Q: What does r2SCAN+SOC give for n-type carriers in orthorhombic Ge5Te4S (Imm2) (remark: The undoped crystal's own electrons and holes change the coefficient by 10 μV/K or more up to 10¹⁹ per cm³ at 600 K and up to 10²⁰ at 900 K, and the second set's often at heavier doping and lower temperature too. Those values, of which some even have their sign reversed, hang on the gap, and on giving electrons and holes the same relaxation time. r2SCAN usually makes a gap too narrow)?
A: The 900 K Seebeck coefficient when doped to 1e+19 carriers per cubic centimeter is -22 uV/K.

Q: What does HSE06+SOC give for valence-band holes in tetragonal Cu2MgSnSe4 (copper magnesium tin selenide) (P-42m)?
A: The 900 K Seebeck coefficient when doped to 1e+18 carriers per cubic centimeter is -113 uV/K, the 900 K Seebeck coefficient when doped to 1e+19 carriers per cubic centimeter is 202 uV/K, the 900 K Seebeck coefficient when doped to 1e+20 carriers per cubic centimeter is 308 uV/K and the 900 K Seebeck coefficient when doped to 1e+21 carriers per cubic centimeter is 153 uV/K.

Q: What does HSE06+SOC give for electrons in LaScTeO6 (P-31c)?
A: The 900 K Seebeck coefficient when doped to 1e+18 carriers per cubic centimeter is -738 uV/K, the 900 K Seebeck coefficient when doped to 1e+19 carriers per cubic centimeter is -540 uV/K, the 900 K Seebeck coefficient when doped to 1e+20 carriers per cubic centimeter is -346 uV/K and the 900 K Seebeck coefficient when doped to 1e+21 carriers per cubic centimeter is -172 uV/K.

Q: What does HSE06+SOC give for n-type carriers in orthorhombic Rb2As3 (Fmmm)?
A: The 900 K Seebeck coefficient when doped to 1e+18 carriers per cubic centimeter is -155 uV/K, the 900 K Seebeck coefficient when doped to 1e+19 carriers per cubic centimeter is -560 uV/K, the 900 K Seebeck coefficient when doped to 1e+20 carriers per cubic centimeter is -380 uV/K and the 900 K Seebeck coefficient when doped to 1e+21 carriers per cubic centimeter is -194 uV/K.

Task: estimate the HSE06+SOC result for n-type carriers in rhombohedral Cu3VTe3S (R3m).
Answer: 900 K Seebeck coefficient when doped to 1e+18 carriers per cubic centimeter -224 uV/K, 900 K Seebeck coefficient when doped to 1e+19 carriers per cubic centimeter -601 uV/K, 900 K Seebeck coefficient when doped to 1e+20 carriers per cubic centimeter -415 uV/K and 900 K Seebeck coefficient when doped to 1e+21 carriers per cubic centimeter -220 uV/K

Q: What does r2SCAN+SOC give for n-type carriers in monoclinic InTe2Se (P2_1/m) (remark: The undoped crystal's own electrons and holes change the coefficient by 10 μV/K or more up to 10²¹ per cm³ at 300 K, up to 10²¹ at 600 K and up to 10²¹ at 900 K, and the second set's often at heavier doping and lower temperature too. Those values, of which some even have their sign reversed, hang on the overlap, and on giving electrons and holes the same relaxation time. r2SCAN can close a real gap)?
A: The 900 K Seebeck coefficient when doped to 1e+18 carriers per cubic centimeter is -1 uV/K and the 900 K Seebeck coefficient when doped to 1e+19 carriers per cubic centimeter is -1 uV/K.

Task: estimate the r2SCAN+SOC result for valence-band holes in monoclinic Sr4Cu2O7 (P2_1/c) (remark: The undoped crystal's own electrons and holes change the coefficient by 10 μV/K or more up to 10¹⁹ per cm³ at 900 K, and the second set's often at heavier doping and lower temperature too. Those values hang on the gap, and on giving electrons and holes the same relaxation time. r2SCAN usually makes a gap too narrow).
Answer: 900 K Seebeck coefficient when doped to 1e+18 carriers per cubic centimeter 146 uV/K

Q: What does HSE06+SOC give for n-type carriers in hexagonal CaZnGe (P-6m2)?
A: The 900 K Seebeck coefficient when doped to 1e+18 carriers per cubic centimeter is 0 uV/K, the 900 K Seebeck coefficient when doped to 1e+20 carriers per cubic centimeter is -2 uV/K and the 900 K Seebeck coefficient when doped to 1e+21 carriers per cubic centimeter is -9 uV/K.

Task: estimate the HSE06 result for n-type carriers in orthorhombic La5B4N9 (Pbcm).
Answer: 900 K Seebeck coefficient when doped to 1e+18 carriers per cubic centimeter -695 uV/K, 900 K Seebeck coefficient when doped to 1e+19 carriers per cubic centimeter -496 uV/K, 900 K Seebeck coefficient when doped to 1e+20 carriers per cubic centimeter -300 uV/K and 900 K Seebeck coefficient when doped to 1e+21 carriers per cubic centimeter -114 uV/K

Q: What does HSE06+SOC give for holes in Na2CuP (Cmcm)?
A: The 900 K Seebeck coefficient when doped to 1e+18 carriers per cubic centimeter is 672 uV/K, the 900 K Seebeck coefficient when doped to 1e+19 carriers per cubic centimeter is 476 uV/K, the 900 K Seebeck coefficient when doped to 1e+20 carriers per cubic centimeter is 291 uV/K and the 900 K Seebeck coefficient when doped to 1e+21 carriers per cubic centimeter is 147 uV/K.

Q: What does r2SCAN+SOC give for valence-band holes in orthorhombic AgSbS (Pnma) (remark: The undoped crystal's own electrons and holes change the coefficient by 10 μV/K or more up to 10¹⁸ per cm³ at 300 K, up to 10¹⁹ at 600 K and up to 10²⁰ at 900 K, and the second set's often at heavier doping and lower temperature too. Those values, of which some even have their sign reversed, hang on the gap, and on giving electrons and holes the same relaxation time. r2SCAN usually makes a gap too narrow)?
A: The 900 K Seebeck coefficient when doped to 1e+19 carriers per cubic centimeter is 4 uV/K.

Q: What does HSE06+SOC give for n-type carriers in rhombohedral Bi3InTe6 (R3m)?
A: The 900 K Seebeck coefficient when doped to 1e+18 carriers per cubic centimeter is -57 uV/K.

Q: What does HSE06+SOC give for valence-band holes in inverse spinel magnesium orthostannate (Imma)?
A: The 900 K Seebeck coefficient when doped to 1e+18 carriers per cubic centimeter is 884 uV/K, the 900 K Seebeck coefficient when doped to 1e+19 carriers per cubic centimeter is 686 uV/K, the 900 K Seebeck coefficient when doped to 1e+20 carriers per cubic centimeter is 488 uV/K and the 900 K Seebeck coefficient when doped to 1e+21 carriers per cubic centimeter is 289 uV/K.

Q: What does r2SCAN+SOC give for valence-band holes in thallium indium sulfide-III (remark: The undoped crystal's own electrons and holes change the coefficient by 10 μV/K or more up to 10¹⁸ per cm³ at 600 K and up to 10¹⁹ at 900 K, and the second set's often at heavier doping and lower temperature too. Those values hang on the gap, and on giving electrons and holes the same relaxation time. r2SCAN usually makes a gap too narrow. HSE06 gives these bands a gap of 0.82 eV)?
A: The 900 K Seebeck coefficient when doped to 1e+18 carriers per cubic centimeter is 24 uV/K and the 900 K Seebeck coefficient when doped to 1e+21 carriers per cubic centimeter is 90 uV/K.

Task: estimate the HSE06+SOC result for n-type carriers in trigonal Mg5Te4Se (P3m1).
Answer: 900 K Seebeck coefficient when doped to 1e+18 carriers per cubic centimeter -437 uV/K, 900 K Seebeck coefficient when doped to 1e+19 carriers per cubic centimeter -239 uV/K and 900 K Seebeck coefficient when doped to 1e+20 carriers per cubic centimeter -67 uV/K

Task: estimate the HSE06+SOC result for valence-band holes in rhombohedral Bi2Se2S (R-3m).
Answer: 900 K Seebeck coefficient when doped to 1e+18 carriers per cubic centimeter -29 uV/K

Q: What does HSE06+SOC give for valence-band holes in rhombohedral Ga2S3 (gallium sesquisulfide) (R-3m)?
A: The 900 K Seebeck coefficient when doped to 1e+18 carriers per cubic centimeter is 293 uV/K, the 900 K Seebeck coefficient when doped to 1e+19 carriers per cubic centimeter is 600 uV/K, the 900 K Seebeck coefficient when doped to 1e+20 carriers per cubic centimeter is 412 uV/K and the 900 K Seebeck coefficient when doped to 1e+21 carriers per cubic centimeter is 221 uV/K.

Q: What does HSE06+SOC give for electrons in Ba4SrSn5O15 (P4/mmm)?
A: The 900 K Seebeck coefficient when doped to 1e+18 carriers per cubic centimeter is -434 uV/K, the 900 K Seebeck coefficient when doped to 1e+19 carriers per cubic centimeter is -240 uV/K and the 900 K Seebeck coefficient when doped to 1e+20 carriers per cubic centimeter is -80 uV/K.

Q: What does r2SCAN+SOC give for valence-band holes in orthorhombic Ba3CaGe2 (Ibam) (remark: The undoped crystal's own electrons and holes change the coefficient by 10 μV/K or more up to 10¹⁸ per cm³ at 300 K, up to 10¹⁹ at 600 K and up to 10²⁰ at 900 K, and the second set's often at heavier doping and lower temperature too. Those values, of which some even have their sign reversed, hang on the gap, and on giving electrons and holes the same relaxation time. r2SCAN usually makes a gap too narrow. HSE06 gives these bands a gap of 0.33 eV)?
A: The 900 K Seebeck coefficient when doped to 1e+19 carriers per cubic centimeter is 23 uV/K.

Q: What does HSE06+SOC give for n-type carriers in tetragonal Pb3Ti2O7 (I4/mmm)?
A: The 900 K Seebeck coefficient when doped to 1e+18 carriers per cubic centimeter is -690 uV/K, the 900 K Seebeck coefficient when doped to 1e+19 carriers per cubic centimeter is -492 uV/K, the 900 K Seebeck coefficient when doped to 1e+20 carriers per cubic centimeter is -296 uV/K and the 900 K Seebeck coefficient when doped to 1e+21 carriers per cubic centimeter is -133 uV/K.

Task: estimate the HSE06+SOC result for n-type carriers in monoclinic BaNiN3 (C2/m).
Answer: 900 K Seebeck coefficient when doped to 1e+18 carriers per cubic centimeter -797 uV/K, 900 K Seebeck coefficient when doped to 1e+19 carriers per cubic centimeter -602 uV/K, 900 K Seebeck coefficient when doped to 1e+20 carriers per cubic centimeter -404 uV/K and 900 K Seebeck coefficient when doped to 1e+21 carriers per cubic centimeter -212 uV/K

Task: estimate the r2SCAN+SOC result for holes in Ag8Te3Se (P1) (remark: The undoped crystal's own electrons and holes change the coefficient by 10 μV/K or more up to 10¹⁹ per cm³ at 600 K and up to 10²⁰ at 900 K, and the second set's often at heavier doping and lower temperature too. Those values, of which some even have their sign reversed, hang on the gap, and on giving electrons and holes the same relaxation time. r2SCAN usually makes a gap too narrow. HSE06 gives these bands a gap of 0.56 eV).
Answer: 900 K Seebeck coefficient when doped to 1e+19 carriers per cubic centimeter -16 uV/K

Task: estimate the r2SCAN+SOC result for valence-band holes in hexagonal In2TeSe (P-6m2) (remark: The undoped crystal's own electrons and holes change the coefficient by 10 μV/K or more up to 10¹⁸ per cm³ at 600 K and up to 10¹⁹ at 900 K, and the second set's often at heavier doping and lower temperature too. Those values, of which some even have their sign reversed, hang on the gap, and on giving electrons and holes the same relaxation time. r2SCAN usually makes a gap too narrow. HSE06 gives these bands a gap of 0.59 eV).
Answer: 900 K Seebeck coefficient when doped to 1e+18 carriers per cubic centimeter -5 uV/K

Task: estimate the r2SCAN+SOC result for n-type carriers in monoclinic Ba3Ca2Si2N6 (C2/c).
Answer: 900 K Seebeck coefficient when doped to 1e+21 carriers per cubic centimeter -75 uV/K